{"compound": "monoclinic Ba3Ti2MoO9", "space_group": "C2/m", "method": "HSE06", "largest absolute integrated magnetization in any Mo atomic sphere [μB]": 1.00}
{"compound": "orthorhombic FeScO2Br2", "space_group": "Pmm2", "method": "HSE06", "largest absolute integrated magnetization in any Fe atomic sphere [μB]": 3.95, "largest absolute integrated magnetization in any Br atomic sphere [μB]": 0.19, "largest absolute integrated magnetization in any O atomic sphere [μB]": 0.18}
{"compound": "triclinic C14H28CuN2O12S2", "space_group": "P-1", "method": "HSE06", "largest absolute integrated magnetization in any Cu atomic sphere [μB]": 0.80}
{"compound": "triclinic Li8Mn4O11", "space_group": "P1", "method": "HSE06", "largest absolute integrated magnetization in any Mn atomic sphere [μB]": 3.16}
{"compound": "monoclinic MgInVCl6", "space_group": "C2", "method": "HSE06", "largest absolute integrated magnetization in any V atomic sphere [μB]": 1.76}
{"compound": "monoclinic Cs2U2O5F2", "space_group": "C2/m", "method": "HSE06", "largest absolute integrated magnetization in any U atomic sphere [μB]": 0.80}
{"compound": "orthorhombic CaFeAmO4", "space_group": "Cmc21", "method": "HSE06", "largest absolute integrated magnetization in any Am atomic sphere [μB]": 5.34, "largest absolute integrated magnetization in any Fe atomic sphere [μB]": 3.93, "largest absolute integrated magnetization in any O atomic sphere [μB]": 0.13}
{"compound": "Tl3Cr2Cl9", "space_group": "P63/mmc", "method": "HSE06", "largest absolute integrated magnetization in any Cr atomic sphere [μB]": 2.70}
{"compound": "triclinic C10H14Cd2Cl4CuN4O8", "space_group": "P-1", "method": "HSE06", "largest absolute integrated magnetization in any Cu atomic sphere [μB]": 0.76}
{"compound": "monoclinic Ba2Co(OH)6", "space_group": "P21/c", "method": "HSE06", "largest absolute integrated magnetization in any Co atomic sphere [μB]": 2.62}
{"compound": "monoclinic VOF", "space_group": "P2/m", "method": "HSE06", "largest absolute integrated magnetization in any V atomic sphere [μB]": 1.58}
{"compound": "Na3CoF6", "space_group": "P21/c", "method": "HSE06", "largest absolute integrated magnetization in any Co atomic sphere [μB]": 3.22, "largest absolute integrated magnetization in any F atomic sphere [μB]": 0.10}